DFT results

PBEsol+D3 gives a neutral Ga vacancy defect (VGa) (site 2 of 8) in triclinic ordered GaSe<sub>0.375</sub>S<sub>0.625</sub> in P1 (32-atom supercell) (remark: doubtful: the moment doesn't fit the electron count, so bands are partly filled on this k-mesh) a net magnetic moment of the simulation cell (spin only) of 0.714 μB and a maximum site-projected spin moment of 0.241 μB.
PBEsol+U gives F replacing O (FO) (next to 2 Hf and 1 Mn) in monoclinic HfMnO<sub>4</sub> in P2/c (site fraction 1/16) (remark: not the ground state) a net magnetic moment of the simulation cell (spin only) of 13 μB and a maximum site-projected spin moment of 3.756 μB.
DFT (PBEsol) gives Fe substituting for Sn in Ag2CdSnSSe3 in Cm (1 in 4) a net magnetic moment of the simulation cell (spin only) of 3.995 μB and a maximum site-projected spin moment of 3.089 μB.
DFT (PBEsol) gives Hf replacing Ga (HfGa) (site 1 of 2) in 2H ε-GaSe (site fraction 1/16) (remark: doubtful) a net magnetic moment of the simulation cell (spin only) of 0.000 μB and a maximum site-projected spin moment of 0.000 μB.